{"formula": "delta′-NbN", "sg": "P63/mmc", "case": "+1% biaxial strain in the (0001) plane, other dimensions held", "xc": "DFT (r2SCAN)", "mean density of states in a window of roughly ±0.2 eV centred on EF [states/eV per atom]": 0.183, "average Fermi velocity [10⁵ m/s]": 4.555, "strain energy Es [meV/atom]": 5.209, "⟨σ∥⟩ (tension positive) [GPa]": 7.984}
{"formula": "ordered Sn0.5Ge0.5S", "case": "sheet", "xc": "DFT (LDA)", "computed band gap [eV]": 0.95}
{"formula": "tetragonal ordered Ba0.5Sr0.5TiO3", "sg": "P4/mmm", "xc": "DFT-PBE", "average electron effective mass [m_e]": 0.59}
{"formula": "Zn2Hg2SeTe3", "sg": "Pmm2", "xc": "TASK", "computed minimum vertical band gap [eV]": 0.759}
{"formula": "MgCd4Zn3O8", "sg": "Pm", "case": "+1.2% uniaxial strain along [001]", "xc": "DFT (LDA)", "volume [Å³ per atom]": 13.3}
{"formula": "CdCl2-type cadmium bromide", "experimental value": "formation enthalpy = -314.6 kJ/mol (298 K)", "xc": "PBE+D3(BJ)", "ΔHf [eV atom⁻¹]": -1.07}
{"formula": "NbMo3S8", "sg": "Imm2", "xc": "DFT (LDA)", "remark": "doubtful", "mean density of states in a window of roughly ±0.4 eV centred on EF [states/eV per atom]": 0.240}
{"formula": "rhombohedral ZrSn3S8", "sg": "R-3m", "xc": "PET-OMat-S+D3(BJ) (machine-learned potential)", "lowest zone-center optical phonon frequency (negative if imaginary) [1/cm]": 10.07}
{"formula": "Zn2SnGeO6", "sg": "R3", "xc": "SevenNet-l3i5 (machine-learned potential)", "polycrystalline shear modulus in the Voigt-Reuss-Hill approximation [GPa]": 79.12, "modulus of elasticity (Hill average) [GPa]": 206.8, "C11 [GPa]": 315.8, "C12 [GPa]": 146.1, "C13 [GPa]": 110.6, "C33 [GPa]": 258.2}
{"formula": "orthorhombic zirconium ditelluride", "sg": "Cmc2_1", "xc": "PBE+D3(BJ)", "mean density of states in a window of roughly ±0.4 eV centred on EF [states/eV per atom]": 0.337, "ΔE relative to Cmce [meV/atom]": -7.68}
{"formula": "PbGeSi2O8", "sg": "C2", "xc": "DFT (r2SCAN)", "remark": "doubtful", "reciprocal of the direction-averaged inverse hole effective mass [m_e]": 3.705}
{"formula": "monoclinic In2AlN2As", "sg": "Pm", "case": "-0.8% biaxial strain in the (010) plane", "xc": "DFT-PBEsol", "lattice parameter a [Å]": 6.305, "b lattice parameter [Å]": 3.565, "unit-cell parameter c [Å]": 8.959, "ρ_calc [g/cm^3]": 5.940, "mean nearest-neighbour (NN) spacing [Å]": 2.122, "shortest N–X distance (X in the first shell) [Å]": 1.890}
{"formula": "α-titanium", "xc": "DFT-PBE", "lowest zone-center optical phonon frequency (negative if imaginary) [1/cm]": 131.9}
{"formula": "monoclinic ordered SnS0.5Te0.25Se0.25", "sg": "Pm", "xc": "GW (G0W0 from PBEsol)", "computed minimum vertical band gap [eV]": 0.971}
{"formula": "orthorhombic CuGe3Te4", "sg": "Cmmm", "case": "+1.6% uniaxial strain along [001], other dimensions held", "xc": "DFT-PBE", "mean nearest-neighbour (NN) spacing [Å]": 2.900, "shortest Ge–X distance (X in the first shell) [Å]": 2.937, "longest Ge–neighbour distance in the first coordination sphere [Å]": 3.028}
{"formula": "orthorhombic La-123", "case": "at 2.5 GPa", "xc": "vdW-DF2", "remark": "doubtful", "mean density of states in a window of roughly ±0.4 eV centred on EF [states/eV per atom]": 0.330}
{"formula": "α-lithium aluminate", "case": "+2.4% uniaxial strain along [1-100], other dimensions held", "xc": "CHGNet 0.3.0+D3(BJ) (machine-learned potential)", "lowest zone-center optical phonon frequency (negative if imaginary) [1/cm]": 227.2}
{"formula": "monoclinic ordered Sn0.5Ge0.5O2", "sg": "Cc", "xc": "DFT-PBE", "volume [Å³ per atom]": 22.6}
{"formula": "tetragonal Hf3GeO8", "sg": "P-4m2", "xc": "DFT-PBE", "ΔHf [eV atom⁻¹]": -2.91}
{"formula": "ScPb2PS6", "sg": "Fm-3m", "case": "at 4 GPa", "xc": "LAK", "mean density of states in a window of roughly ±0.2 eV centred on EF [states/eV per atom]": 0.304}
{"formula": "monoclinic Nb2CoCu", "sg": "Pm", "xc": "PET-OMat-S (machine-learned potential)", "remark": "without LO-TO splitting", "highest phonon wavenumber at q = 0 (without LO–TO splitting) [1/cm]": 247}
{"formula": "orthorhombic Ti2TaCu6Pt3", "sg": "Pmm2", "xc": "EAM (force field)", "remark": "doubtful: it relaxed to a cell whose proportions differ from the given one's by over 8%", "volume [Å³ per atom]": 13.6}
{"formula": "Ba2Mn2OSe2F2", "sg": "I4/mmm", "case": "spins alternating (101) planes", "xc": "HSEsol", "net magnetization [Bohr magnetons per atom]": 0.00}
{"formula": "trigonal Rh2CuAl2", "sg": "P3m1", "xc": "MACE-MPA-0 (machine-learned potential)", "remark": "without LO-TO splitting", "highest phonon wavenumber at q = 0 (without LO–TO splitting) [1/cm]": 330}
{"formula": "tetragonal Mn6RuPtC2", "sg": "P4/mmm", "case": "on the lattice of Mn6RuPtN2", "xc": "DFT-PBE", "remark": "doubtful", "mean density of states in a window of roughly ±0.2 eV centred on EF [states/eV per atom]": 0.740, "spin polarisation of the electronic states near the Fermi level [%]": 24.76, "largest local magnetic moment (spin contribution) [μB]": 3.318}
{"formula": "Mg2CdHg2S5", "sg": "I-4m2", "xc": "MACE-MPA-0 (machine-learned potential)", "ΔHf [eV atom⁻¹]": -0.75}
{"formula": "InGaAsBi", "sg": "Pmm2", "xc": "DFT-PBE", "polycrystalline shear modulus in the Voigt-Reuss-Hill approximation [GPa]": 19.41, "modulus of elasticity (Hill average) [GPa]": 50.26}
{"formula": "RuCo3Si4", "sg": "R3", "case": "+1.5% biaxial strain in the (0001) plane", "xc": "DFT-PBEsol", "mean density of states in a window of roughly ±0.2 eV centred on EF [states/eV per atom]": 0.721, "spin polarisation of the electronic states near the Fermi level [%]": -20.04, "largest local magnetic moment (spin contribution) [μB]": 0.128}
{"formula": "hexagonal V3NbS4Se4", "sg": "P-6m2", "xc": "DFT-PBE", "mean density of states in a window of roughly ±0.4 eV centred on EF [states/eV per atom]": 0.474, "spin polarisation of the electronic states near the Fermi level [%]": -10.79, "largest local magnetic moment (spin contribution) [μB]": 1.088}
{"formula": "Ga3AlN4", "sg": "Cm", "xc": "WC", "average electron effective mass [m_e]": 0.20}
{"formula": "tetragonal ZnPbS2", "sg": "P4/mmm", "xc": "DFT-PBE", "volume [Å³ per atom]": 22.4}
{"formula": "monoclinic ordered Ga0.75Al0.25P", "sg": "Cm", "xc": "rVV10", "average electron effective mass [m_e]": 0.12}